compound, space group, system, theory, remark, result
La5ScSb6, C2/m, -, r2SCAN meta-GGA, -, mean distance d_avg of the 6 nearest atoms from the Sc site 3.098 Å
IrNTe, P21/c, -, r2SCAN meta-GGA, -, bulk modulus B0 191 GPa
Lu2InSi2, Immm, constrained to the Lu2AlSi2 lattice, r2SCAN meta-GGA, -, average nearest-neighbor distance ⟨dNN⟩ 2.580 Å; mean distance d_avg of the 4 nearest atoms from the In site 2.615 Å
As2S2Se, R-3m, -, r2SCAN meta-GGA, doubtful: it includes the strain energy of another functional's geometry, ΔHf 0.0 eV atom⁻¹
C4H6N6O3, C2/c, "ε_biax = +2.4% in the (001) plane, all other strains zero", HSE06+D3, -, average nearest-neighbor distance ⟨dNN⟩ 1.144 Å; d_min(O–first shell) 0.990 Å; first-shell O bond distance (max.) 1.352 Å
SrPd2AsP3, Imm2, -, r2SCAN meta-GGA, -, cell parameter a 5.687 Å; b-axis lattice constant 7.012 Å; c 7.121 Å; density ρ 5.477 g/cc; average nearest-neighbor distance ⟨dNN⟩ 2.407 Å; d_min(As–first shell) 2.290 Å
Ti2N2S, P-3m1, -, r2SCAN meta-GGA, -, elastic stiffness constant C33 298.6 GPa; elastic stiffness constant C44 105.3 GPa; VRH Poisson's ratio 0.293; longitudinal wave velocity of the polycrystalline aggregate 8.332 km/s; transverse acoustic velocity vT in polycrystalline form 4.505 km/s; Debye temperature ΘD from the average sound velocity 651.9 K
FrRb2TaTe4, P-42c, "33% unlike-species pairs, P222 ordering", r2SCAN meta-GGA, -, volume per atom 46 Å³/atom
PdAuIn4, P4/mmm, -, WC, doubtful: it includes the strain energy of another functional's geometry, ΔHf -0.3 eV atom⁻¹
ordered InTe0.5S0.5, P4/mmm, -, HSE06 hybrid DFT, -, calculated E_gap 0.0 eV
Sc5C, R-3m, strained +4.5% in shear between [11-20] and [1-100], DFT (PBEsol), -, D(E) averaged from about 0.2 eV below to about 0.2 eV above EF 1.346 states/eV per atom; energy difference ΔE with respect to the unstrained lattice 5.545 meV atom⁻¹; stress in shear 1.896 GPa
Pd4Ag, R-3m, -, r2SCAN meta-GGA, -, volume per atom 15 Å³/atom